Simulation summary

Q: What does r2SCAN+D3(BJ)-ATM give for a neutral vacancy on the Sc sublattice (V_{Sc}) (14-fold site) in Sc4CSb2 (I4/mmm, tetragonal) (supercell size: 35 atoms)?
A: The density of states within about 0.4 eV of the Fermi level is 0.649 states/eV per atom.

Q: What does optPBE-vdW give for a neutral vacancy on the Pt sublattice (V_{Pt}) (site 1 of 4) in Pt9Zn2In (P4/mmm, tetragonal) (supercell size: 24 atoms)?
A: The density of states within about 0.4 eV of the Fermi level is 0.793 states/eV per atom.

Q: What does HSE06 hybrid DFT give for a neutral Au-on-Pd antisite defect (Au_{Pd}) in PdAuIn4 (P4/mmm, tetragonal) (supercell size: 24 atoms)?
A: The density of states within about 0.4 eV of the Fermi level is 0.308 states/eV per atom.

Task: estimate the SCAN+rVV10 result for a neutral vacancy on the Ir sublattice (V_{Ir}) (site 2 of 3) in Mo2Ir5Pt (Amm2, orthorhombic) (supercell size: 32 atoms).
Answer: density of states within about 0.4 eV of the Fermi level 0.665 states/eV per atom

Q: What does HSE06 hybrid DFT give for an Au-for-Pt substitution (Au_{Pt}) (site 3 of 4) in HfPt9Zn2 (P4/mmm, tetragonal) (site fraction 1/18)?
A: The density of states within about 0.4 eV of the Fermi level is 0.500 states/eV per atom.

Q: What does DFT (PBEsol) give for Si substituting for C in hexagonal WC (P-6m2) (5.56% Si)?
A: The density of states within about 0.4 eV of the Fermi level is 0.190 states/eV per atom.

Q: What does EV93 give for an In-for-Sn substitution (In_{Sn}) (site 1 of 3) in Sn5Te6 (C2/m, monoclinic) (site fraction 1/15)?
A: The density of states within about 0.4 eV of the Fermi level is 0.466 states/eV per atom.

Task: estimate the HSE06 hybrid DFT result for a neutral vacancy on the Ge sublattice (V_{Ge}) in CuGeAsTe (R3m, rhombohedral) (supercell size: 28 atoms).
Answer: density of states within about 0.4 eV of the Fermi level 0.300 states/eV per atom